| Crystal | Space group | System | Functional | Lattice thermal conductivity within one 100 nm grain (a) [W/(m K)] | Lattice thermal conductivity within one 100 nm grain (b) [W/(m K)] | Lattice thermal conductivity within one 100 nm grain (c) [W/(m K)] |
|---|---|---|---|---|---|---|
| monoclinic chromium antimony triselenide (CrSbSe3) | P2_1/m | calculated at 300 K | r2SCAN+rVV10 | 2.7 | 5.5 | 0.42 |
| tetragonal indium orthoarsenate (InAsO4) | I4_1/amd | calculated at 300 K | DFT (r2SCAN) | 4.4 | 4.4 | 5.5 |
| monoclinic Ag2Cr2S6Sn | C2/m | calculated at 300 K | DFT (r2SCAN) | 3.8 | 3.3 | 3.5 |
| rhombohedral B2HfO6Sr | R-3 | calculated at 600 K | DFT (r2SCAN) | 2.6 | 2.6 | 1.5 |